When interstitial C near the interface of SiO2 on the polar faces of 4H-SiC (model 3) (3.6 Å into the 4H-SiC from interface 2, the C face, (000-1), of 4H-SiC against SiO2, bonded to 1 C + 3 Si at charge +2, bonded to 1 C + 3 Si at charge -2) is calculated with TASK (remark: one site in one model; includes a wider rearrangement of the stack; its depth differs with its charge; the same calculation in HSE06 missed its lab check), the position of the 0/-1 charge transition level relative to the valence-band maximum of 4H-SiC is 1.50 eV.